First-principles data

At the r2SCAN level, an O atom (bonded to 1 Ga and 3 Zn; 2.85 Å from the defect) at interstitial H (charge -1; as H on metal; nearest metals Zn at 1.6 Å, In at 2.5 Å, Zn at 2.7 Å, Zn at 3.0 Å and In at 3.1 Å) in reduced-density amorphous InGaZnO4 (ρ = 4.75 g cm⁻³) (remark: such values missed their lab check; a learned potential made the glass; usually not the lowest form at this charge; includes a lasting rearrangement of the glass) shows a quadrupole coupling C_Q of ¹⁷O of -1.21 MHz and a field-gradient asymmetry η of 0.28. According to r2SCAN ΔSCF, a B dopant on a Si site neighboring a P dopant on a Si site in α-quartz SiO2 in #154 (charge 0, atom: P with 4 O at 1.46 to 1.58 Å, part of the defect) (remark: such values missed their lab check, which had only other elements) has a core-level P 2p binding-energy shift (relative to P on Si's site at charge +1) of -2.40 eV, an initial-state part of the P 2p shift (relative to P on Si's site at charge +1) of -2.39 eV and a final-state (screening) part of the P 2p shift (relative to P on Si's site at charge +1) of -0.01 eV. At the rev-vdW-DF2 level, the reaction Ru(acac)2(CO)2(g) + 1/3 CH3CH(CH3)OH(g) → Ru(s) + Hacac(g) + 1/3 CH3C(CH3)O(g) + 10/3 CH2CO(g) + 1/3 CO2(g) (Hacac: acetylacetone (enol), acac: acetylacetonate) (remark: this method missed its lab check, putting depositions too far uphill) shows an electronic reaction energy of 4.67 eV, a reaction free energy with each gas at 1 bar (200 °C) of 1.27 eV, a reaction free energy with each gas at 1 bar (300 °C) of 0.65 eV and a reaction free energy with each gas at 1 bar (400 °C) of 0.04 eV.